First-principles data

formula  symmetry  case  method  remark  highest Γ-point phonon frequency [cm^-1]
ZnSb2  I4122  fixed CdSb2 cell  DFT-PBEsol  without LO-TO splitting  157
Ga2AlAsSb2  P3m1  [0001] axis strained by +2.25%, remaining dimensions unchanged  DFT-HSE06  without LO-TO splitting  324
stannite-type CuMn2InSe4  I-42m  (001)-plane biaxial strain: -1.5%  DFT-HSE06  without LO-TO splitting  227
VAu4  I4/mmm  +3% biaxial strain in the (001) plane, other dimensions held  MACE-MPA-0 (machine-learned potential)  without LO-TO splitting  174
Sr2Mg3O5  Immm  +1.6% uniaxial strain along [001], other dimensions held  rigid-ion Morse (force field)  without LO-TO splitting  615
CuAg2Al  I4/mmm  fixed CuAg2In cell  DFT-r2SCAN  without LO-TO splitting  185
RuCuAl2  P63mc  -  MACE-MPA-0 (machine-learned potential)  without LO-TO splitting  351
NaKSeO4  I-4  -  SevenNet-l3i5 (machine-learned potential)  without LO-TO splitting  820